Calculated properties

* tetragonal GeHf4O16SiSn2 in P-4m2: r2SCAN meta-GGA m_h* (harmonic average over directions) 1.470 m0